First-principles data

Compound & Case & Functional & Remark & ΔE$_{rxn}$ per O exchanged for 2 Cl (clean-slab reference, HCl consumed, H$_{2}$O formed, negative if favored) [eV] \\
\hline
a free-standing (011) film of 8 cation layers cut from polar orthorhombic (Pca21) ZrO2 & polar axis c, with 1 × (O replaced by 2 Cl) on each face per 38 Å² cell, faces named by its polarization as cut & r²SCAN on r²SCAN+rVV10 geometries & not checked against measurements; the film left that phase as it relaxed, and what it became depends on the search; the bare film is only metastable & -2.557 \\